DFT results

Calculations on H_{i}^0 in Co3In2S2 (R-3m, No. 166) (28-atom cell, from the pure elements) with PBEsol yield a defect formation energy of 0.01 eV. With vdW-DF, we obtain for ordered Al0.75Ga0.25P0.5As0.5 (Pm, No. 6) an energy of mixing from Al2PAs and Ga2PAs in the Pmc21 structure of 1.340 meV/atom. With PBE, we obtain for HfSnO4 (P2_1/c, No. 14) (remark: doubtful: it includes the strain energy of another functional's geometry) an energy of formation of -2.58 eV per atom. Calculations on V_{Ba}^0 in Ba2TiTaO6 (P4/mmm, No. 123) (30-atom cell, from the pure elements) with PBEsol yield a defect formation energy of 3.45 eV. Calculations on the (010) surface of TaWSi4 (Cmmm) (4.0 Å film) with PBEsol yield a surface energy of 2.52 J/m². Calculations on ordered InAs0.75Sb0.25 (P-43m, No. 215) with PET-MAD-S 1.6 (machine-learned potential) yield an energy of formation of -0.32 eV per atom. With r²SCAN+rVV10, we obtain for the (010) surface of NbVO5 (Cm, No. 8) (9.2 Å film) a calculated smallest direct gap of 2.185 eV. With PET-OMAD-S (machine-learned potential), we obtain for NbV2Si6 (C222, No. 21) a bulk modulus of 171 GPa. With r2SCAN, we obtain for the (11-20) surface of PtAuIn4 (R-3m, No. 166) (7.0 Å film) (remark: doubtful: it includes the strain energy of another functional's geometry) a surface energy of 0.83 J/m². Calculations on the (010) surface of B2NAs (C2/m, No. 12) (6.5 Å film) with r²SCAN+rVV10 yield a calculated band gap of 0.34 eV. With r2SCAN, we obtain for GeSi2N4 (I-42d, No. 122) (remark: doubtful: it includes the strain energy of another functional's geometry) an energy of formation of -0.79 eV per atom. With PBE, we obtain for Pb3GeSSeTe2 (Pmm2) a mean electron mass of 0.15 electron masses. Calculations on the (101) surface of FeCu4Al5 (P4/mmm, No. 123) (11.5 Å film) with PBEsol (remark: doubtful) yield a density of states within about 0.2 eV of the Fermi level of 0.409 states/eV per atom. Calculations on La3VO6 (P-62m, No. 189) with PBEsol yield a net moment of 0.20 μB per atom. Calculations on a sheet of WMoS2Te2 (Cm) (2 layers) with r²SCAN+D3(BJ) yield a mean distance to the nearest neighbour of 2.513 Å, a height between the outermost atoms of 10.06 Å and a mean spacing of the layers of 6.699 Å. Calculations on the (110) surface of CoPt2Ni (Pmmm, No. 47) (6.4 Å film) with PBEsol yield a mean distance to the nearest neighbour of 2.569 Å, a distance between the film's outermost nuclei of 4.262 Å and a shortest distance between two atoms of 2.556 Å.